Simulation summary

At the DFT-LDA level, Sn₅Cu₂Ag₅ (space group P3m1) shows a mean atomic volume of 19.3 A^3/atom.
According to r2SCAN meta-GGA, ordered In₀.₂Ga₀.₈P (space group I-4) has a mean atomic volume of 21.5 A^3/atom.